Calculated properties

* Nb5WC3 (P3m1): HSE06 calculated band-gap energy 0.00 eV